{"formula": "SrMg3SnN4", "sg": "Cm", "xc": "PET-OMAD-S (machine-learned potential)", "remark": "without LO-TO splitting", "highest Γ-point phonon frequency [cm^-1]": 697}
{"formula": "Ti3Au5", "sg": "P4/mmm", "xc": "PBEsol", "remark": "without LO-TO splitting", "highest Γ-point phonon frequency [cm^-1]": 242}
{"formula": "tetragonal CuAuNi2", "sg": "P4mm, #99", "xc": "EAM (force field)", "remark": "without LO-TO splitting", "highest Γ-point phonon frequency [cm^-1]": 256}
{"formula": "tetragonal AuRu2Y3", "sg": "P4/mmm, #123", "xc": "SevenNet-l3i5 (machine-learned potential)", "remark": "without LO-TO splitting", "highest Γ-point phonon frequency [cm^-1]": 174}
{"formula": "RbK2P", "sg": "Fm-3m", "xc": "PBEsol", "remark": "without LO-TO splitting", "highest Γ-point phonon frequency [cm^-1]": 133}
{"formula": "Mn3Fe4Co2Ni", "sg": "Pmmm", "xc": "MEAM (force field)", "remark": "without LO-TO splitting", "highest Γ-point phonon frequency [cm^-1]": 262}
{"formula": "La2Pd4InAl", "sg": "P-3m1", "xc": "PET-OMat-S (machine-learned potential)", "remark": "without LO-TO splitting", "highest Γ-point phonon frequency [cm^-1]": 227}
{"formula": "tetragonal NbTiHf2N4", "sg": "I-4m2, #119", "xc": "MACE-MPA-0 (machine-learned potential)", "remark": "without LO-TO splitting", "highest Γ-point phonon frequency [cm^-1]": 529}